RuCl + O channel of gas-phase RuOCl dissociation by CCSD(T)//ωB97X-D3(BJ) (remark: not checked against measurements; some of this molecule's thresholds have a large triples correction; a ground state's spin is unsure) -> BDE(0 K) 4.81 eV
the gas-phase dissociation CHF2CHF → C2HF3 + H, parent molecule: 1,2,2-trifluoroethyl radical by PBE0-D3(BJ)//ωB97X-D3(BJ) (remark: not checked against measurements) -> BDE(0 K) 1.86 eV
the gas-phase dissociation SbHF2 → SbHF + F by ωB97M-V//ωB97X-D3(BJ) (remark: not checked against measurements) -> BDE(0 K) 4.61 eV
gas-phase dissociation GaMe(NMe2) → GaMe + NMe2 by PBE0-D3(BJ)//ωB97X-D3(BJ) (remark: not checked against measurements) -> BDE(0 K) 1.54 eV
TiF$_2$(NH$_2$) + F channel of gas-phase TiF$_3$(NH$_2$) dissociation by CCSD(T)//ωB97X-D3(BJ) (remark: not checked against measurements) -> BDE(0 K) 5.84 eV
gas-phase dissociation TiCl2(NEtMe) → TiCl2 + NEtMe by ωB97M-V//ωB97X-D3(BJ) (remark: not checked against measurements) -> BDE(0 K) 3.31 eV
the gas-phase dissociation CH2ClI → CH2Cl + I by ωB97M-V//ωB97X-D3(BJ) (remark: not checked against measurements) -> BDE(0 K) 2.02 eV
the gas-phase dissociation SbH2(NCO) → SbH(NCO) + H by ωB97M-V//ωB97X-D3(BJ) (remark: not checked against measurements) -> BDE(0 K) 2.68 eV
gas-phase dissociation pyrazole → C3H3N2 (SMILES C1=C[N]N=C1) + H by PBE0-D3(BJ)//ωB97X-D3(BJ) (remark: not checked against measurements) -> BDE(0 K) 4.62 eV
the gas-phase dissociation Nb(NtBu)(OH) → Nb(NtBu) + OH by ωB97M-V//ωB97X-D3(BJ) (remark: not checked against measurements; a ground state's spin is unsure) -> BDE(0 K) 4.88 eV
CBr$_2$ + I channel of gas-phase CBr$_2$I dissociation by ωB97M-V//ωB97X-D3(BJ) (remark: not checked against measurements) -> BDE(0 K) 1.64 eV
the gas-phase dissociation TaO2I → TaOI + O by B2GP-PLYP-D3(BJ)//ωB97X-D3(BJ) (remark: not checked against measurements; a ground state's spin is unsure) -> BDE(0 K) 7.15 eV
MoO$_2$ + Cl channel of gas-phase MoO$_2$Cl dissociation by r2SCAN-D4//ωB97X-D3(BJ) (remark: not checked against measurements) -> BDE(0 K) 4.63 eV
gas-phase dissociation Mn(allyl)2 → Mn(allyl) + allyl by ωB97M-V//ωB97X-D3(BJ) (remark: not checked against measurements; a ground state's spin is unsure) -> BDE(0 K) 2.23 eV
gas-phase dissociation ZnMeI → ZnI + CH3 by r2SCAN-D4//ωB97X-D3(BJ) (remark: not checked against measurements) -> BDE(0 K) 2.86 eV
the gas-phase dissociation B(GeH3)Cl2 → B(GeH3)Cl + Cl by B2GP-PLYP-D3(BJ)//ωB97X-D3(BJ) (remark: not checked against measurements) -> BDE(0 K) 5.03 eV
WCl(NH$_2$) + Cl channel of gas-phase WCl$_2$(NH$_2$) dissociation by CCSD(T)//ωB97X-D3(BJ) (remark: not checked against measurements; a ground state's spin is unsure) -> BDE(0 K) 4.54 eV
AlHI + H channel of gas-phase AlH$_2$I dissociation by B2GP-PLYP-D3(BJ)//ωB97X-D3(BJ) (remark: not checked against measurements) -> BDE(0 K) 3.39 eV
bond scission in a free IrH(CO) molecule to form IrH and CO by CCSD(T)//ωB97X-D3(BJ) (remark: not checked against measurements; includes a large, rough spin-orbit shift) -> BDE(0 K) 2.45 eV
bond scission in a free IrCl(CO) molecule to form IrCl and CO by r2SCAN-D4//ωB97X-D3(BJ) (remark: not checked against measurements) -> BDE(0 K) 2.95 eV
the gas-phase dissociation ZrCp2Me2 → ZrCp2Me + CH3 by B2GP-PLYP-D3(BJ)//ωB97X-D3(BJ) (remark: not checked against measurements) -> BDE(0 K) 2.64 eV
the gas-phase dissociation SiH2(NHtBu) → SiH(NHtBu) + H by ωB97M-V//ωB97X-D3(BJ) (remark: not checked against measurements) -> BDE(0 K) 2.02 eV
gas-phase dissociation TiF3(NMe2) → TiF3 + NMe2 by B2GP-PLYP-D3(BJ)//ωB97X-D3(BJ) (remark: not checked against measurements) -> BDE(0 K) 3.30 eV
gas-phase dissociation Mo(MeCp)2 → Mo(MeCp) + MeCp by B2GP-PLYP-D3(BJ)//ωB97X-D3(BJ) (remark: not checked against measurements) -> BDE(0 K) 5.78 eV
bond scission in a free Co(CO)$_2$(NO) molecule to form Co(CO)$_2$ and NO by CCSD(T)//ωB97X-D3(BJ) (remark: not checked against measurements; some of this molecule's thresholds have a large triples correction) -> BDE(0 K) 1.75 eV
AsCl + Br channel of gas-phase AsClBr dissociation by B2GP-PLYP-D3(BJ)//ωB97X-D3(BJ) (remark: not checked against measurements) -> BDE(0 K) 2.58 eV
the gas-phase dissociation BMe(OMe)2 → BMe(OMe) + OCH3 by ωB97M-V//ωB97X-D3(BJ) (remark: not checked against measurements) -> BDE(0 K) 5.76 eV
WCl$_4$ + Cl channel of gas-phase WCl$_5$ dissociation by ωB97M-V//ωB97X-D3(BJ) (remark: not checked against measurements) -> BDE(0 K) 2.65 eV
gas-phase dissociation GaMe(vinyl) → GaMe + C2H3 by r2SCAN-D4//ωB97X-D3(BJ) (remark: not checked against measurements) -> BDE(0 K) 1.76 eV
bond scission in a free W(CO)(NO) molecule to form W(NO) and CO by B2GP-PLYP-D3(BJ)//ωB97X-D3(BJ) (remark: not checked against measurements; spin-contaminated; a ground state's spin is unsure) -> BDE(0 K) 1.91 eV
the gas-phase dissociation SiF3O → SiF3 + O by CCSD(T)//ωB97X-D3(BJ) (remark: not checked against measurements) -> BDE(0 K) 4.94 eV
the gas-phase dissociation MoOBr4 → MoBr4 + O by ωB97M-V//ωB97X-D3(BJ) (remark: not checked against measurements; unsure, as CCSD(T) disagrees) -> BDE(0 K) 4.24 eV